Computed values

Compound & Symmetry & System & Method & Result \\
\hline
BaGaTaO$_{5}$ & C2/c & Pb$_{Ga}$ center, 1 out of 4 & WC & calculated maximum gap around the Fermi energy 1.781 eV; calculated highest occupied to lowest unoccupied eigenvalue gap 0.000 eV \\
Ag$_{2}$PO$_{4}$ & I4/mmm & neutral H$_{i}$ center, periodic cell with 28 atoms & HSE06 & N(E) within ~0.4 eV of E$_{F}$ 0.213 states/eV per atom \\